GFN1-xTB (tight binding) run on As1 B2 N1 in C2/m, (001)-plane biaxial strain: -3% finished: D(E) averaged from about 0.2 eV below to about 0.2 eV above E_F = 0.087 states/eV per atom, ΔE vs. the undeformed cell = 17.51 meV per atom, mean in-plane stress σ_∥ (positive = tensile) = -9.663 GPa
SCAN run on Ge3 Ni3 Pt1 Si1 in Pm finished: D(E) averaged from about 0.2 eV below to about 0.2 eV above E_F = 0.310 states/eV per atom
TPSS run on L12 PtNi₃, under an applied pressure of 4 GPa finished: D(E) averaged from about 0.2 eV below to about 0.2 eV above E_F = 1.467 states/eV per atom, avg. Fermi velocity v_F = 2.680 10⁵ m/s, spin polarization near the Fermi level = -64.86 %, maximum atom-resolved spin moment = 0.718 μB
PBE+U run on Cu1 Li1 O6 Pt2 in R32 finished: D(E) averaged from about 0.2 eV below to about 0.2 eV above E_F = 0.799 states/eV per atom, maximum atom-resolved spin moment = 0.000 μB
PBEsol run on nickel bismuthide in Fm3̄m, lattice parameters set to CuBi values finished: D(E) averaged from about 0.2 eV below to about 0.2 eV above E_F = 0.708 states/eV per atom, avg. Fermi velocity v_F = 7.724 10⁵ m/s, maximum atom-resolved spin moment = 0.000 μB
PBE run on Ge1 Ir1 Pt1 Si1 in Pm, +1% biaxial strain in (010), no Poisson relaxation finished: D(E) averaged from about 0.2 eV below to about 0.2 eV above E_F = 0.171 states/eV per atom, ΔE vs. the undeformed cell = 3.759 meV per atom, mean in-plane stress σ_∥ (positive = tensile) = 3.920 GPa
PBE run on titanium in Im3̄m finished: D(E) averaged from about 0.2 eV below to about 0.2 eV above E_F = 2.310 states/eV per atom, avg. Fermi velocity v_F = 2.949 10⁵ m/s
PBE run on Cu1 N2 Rb1 Sc1 in P4̄m2, +3.6% [100]/[001] shear strain finished: D(E) averaged from about 0.2 eV below to about 0.2 eV above E_F = 0.524 states/eV per atom, spin polarization near the Fermi level = 22.72 %, maximum atom-resolved spin moment = 0.222 μB, ΔE vs. the undeformed cell = 0.145 meV per atom, shear stress τ = 0.067 GPa
PBE run on C3 Ta1 Ti2 in Immm, +4.5% [001]/[100] shear strain finished: D(E) averaged from about 0.2 eV below to about 0.2 eV above E_F = 0.275 states/eV per atom, ΔE vs. the undeformed cell = 15.22 meV per atom, shear stress τ = 10.35 GPa
PBEsol run on Au1 Cu1 Te2 in R3̄m finished: D(E) averaged from about 0.2 eV below to about 0.2 eV above E_F = 0.482 states/eV per atom, avg. Fermi velocity v_F = 8.579 10⁵ m/s
MS2 run on N2 W1 Zr1 in P6̄m2 finished: D(E) averaged from about 0.2 eV below to about 0.2 eV above E_F = 0.166 states/eV per atom, avg. Fermi velocity v_F = 2.804 10⁵ m/s
PBEsol run on Nb2 W3 in C2/m finished: D(E) averaged from about 0.2 eV below to about 0.2 eV above E_F = 0.480 states/eV per atom
PBEsol run on GeHfCSn in R3m, at 1 GPa finished: D(E) averaged from about 0.2 eV below to about 0.2 eV above E_F = 0.397 states/eV per atom, avg. Fermi velocity v_F = 7.196 10⁵ m/s
PBEsol run on F1 Li2 in P3̄m1, lattice parameters set to Ag₂F values finished: D(E) averaged from about 0.2 eV below to about 0.2 eV above E_F = 0.136 states/eV per atom, C11 = 59.62 GPa, C12 = 15.11 GPa, C13 = -13.21 GPa, C33 = 41.69 GPa, C44 = -1.07 GPa
r2SCAN run on Ge1 In2 Te4, 2D sheet, +1.5% equibiaxial in-plane strain finished: D(E) averaged from about 0.2 eV below to about 0.2 eV above E_F = 0.182 states/eV per atom, ΔE vs. the undeformed cell = 3.416 meV per atom, mean in-plane 2D stress (positive = tensile) = 1.628 N/m
r2SCAN run on Au1 Ga1 Mg1 in P6̄2m, (112̄0)-plane biaxial strain: +2% finished: D(E) averaged from about 0.2 eV below to about 0.2 eV above E_F = 0.300 states/eV per atom, ΔE vs. the undeformed cell = 6.218 meV per atom, mean in-plane stress σ_∥ (positive = tensile) = 2.841 GPa
PBEsol run on Al1 Th2 in I4/mcm finished: D(E) averaged from about 0.2 eV below to about 0.2 eV above E_F = 0.998 states/eV per atom, Hill shear modulus = 30.52 GPa, Young's modulus E in the Hill approximation = 80.43 GPa, C11 = 105.3 GPa, C12 = 56.12 GPa, C13 = 62.83 GPa
PBEsol run on ordered Hf₀.₅Zr₀.₅ in P6̄m2, (0001)-plane biaxial strain: +3% finished: D(E) averaged from about 0.2 eV below to about 0.2 eV above E_F = 0.878 states/eV per atom, avg. Fermi velocity v_F = 3.239 10⁵ m/s, ΔE vs. the undeformed cell = 21.75 meV per atom, mean in-plane stress σ_∥ (positive = tensile) = 5.047 GPa
r2SCAN run on Pb1 S6 Sn1 Sr1 Ti1 in F4̄3m finished: D(E) averaged from about 0.2 eV below to about 0.2 eV above E_F = 0.227 states/eV per atom
PBEsol run on B2 nickel monoaluminide, uniaxial ε_[001] = -2.4%, ε_⊥ = 0 finished: D(E) averaged from about 0.2 eV below to about 0.2 eV above E_F = 0.403 states/eV per atom, avg. Fermi velocity v_F = 7.486 10⁵ m/s, ΔE vs. the undeformed cell = 5.018 meV per atom, uniaxial stress σ (positive in tension) = -5.740 GPa
PBE run on Mo7 Ta1 in C2/m finished: D(E) averaged from about 0.2 eV below to about 0.2 eV above E_F = 0.546 states/eV per atom
PBEsol run on B1 hafnium(III) nitride finished: D(E) averaged from about 0.2 eV below to about 0.2 eV above E_F = 0.299 states/eV per atom, avg. Fermi velocity v_F = 11.08 10⁵ m/s
rev-vdW-DF2 run on C3 Pb1 in P4̄m2 finished: D(E) averaged from about 0.2 eV below to about 0.2 eV above E_F = 0.373 states/eV per atom, avg. Fermi velocity v_F = 6.571 10⁵ m/s
PBE run on Re1 S3 Se1 V1 in P3m1 finished: D(E) averaged from about 0.2 eV below to about 0.2 eV above E_F = 0.758 states/eV per atom
PBEsol run on ordered Ta₀.₄Nb₀.₆N in C2/m, under an applied pressure of 4 GPa finished: D(E) averaged from about 0.2 eV below to about 0.2 eV above E_F = 0.394 states/eV per atom
r2SCAN+rVV10 run on alpha-Bi₂Pd, initialized in the C2/m phase finished: D(E) averaged from about 0.2 eV below to about 0.2 eV above E_F = 0.346 states/eV per atom
LDA run on Al1 As1 B1 N1 in Pmm2, under an applied pressure of 8 GPa finished: D(E) averaged from about 0.2 eV below to about 0.2 eV above E_F = 0.183 states/eV per atom, avg. Fermi velocity v_F = 8.593 10⁵ m/s
PBEsol run on Co3 Ge2 Pt1 Si2 in Pm finished: D(E) averaged from about 0.2 eV below to about 0.2 eV above E_F = 0.417 states/eV per atom
r2SCAN run on In3GaN3As in Pm, -3.6% uniaxial strain along [100], other dimensions held finished: D(E) averaged from about 0.2 eV below to about 0.2 eV above E_F = 0.091 states/eV per atom, ΔE vs. the undeformed cell = 16.70 meV per atom, uniaxial stress σ (positive in tension) = -8.587 GPa
PBE run on Nb3 Ru5 Ta1 Ti1 in Pm finished: D(E) averaged from about 0.2 eV below to about 0.2 eV above E_F = 0.543 states/eV per atom
LDA run on face-centered cubic columbium finished: D(E) averaged from about 0.2 eV below to about 0.2 eV above E_F = 1.502 states/eV per atom, avg. Fermi velocity v_F = 5.082 10⁵ m/s
SCAN run on Cr2 In1 in I4/mmm finished: D(E) averaged from about 0.2 eV below to about 0.2 eV above E_F = 0.724 states/eV per atom, avg. Fermi velocity v_F = 3.652 10⁵ m/s